First-principles data

Q: What does rev-vdW-DF2 give for the band of the torsion of OH bonded to Si (one mode per cell) at the reacting site before the step O-Hf(C5H5)2Cl* + H2O → O-Hf(C5H5)2(OH)* + HCl (earlier: HfCp2Cl2 binds at O-H and loses Cl as HCl) on α-cristobalite SiO2(101) with 4.9 single silanols per nm² (1.6 nm² cell) (remark: not checked against measurements; less sure, as it couples to atoms that were held)?
A: The integrated IR absorption intensity per cell, polarised along the surface normal is 0.5 km/mol.